{"compound": "Cs2Pd2CoS4", "space_group": "Fmmm", "method": "N12", "net spin moment [μ_B/atom]": 0.1}